Simulation summary

Compound; Space group; Theory; Shear modulus G [GPa]; Tensile modulus [GPa]
RaSiF₆; F4̄3m; DFT (r2SCAN); 7; 21
strontium calcium titanium oxide (SrCaTiO₄); P4/nmm; r²SCAN+rVV10; 88; 222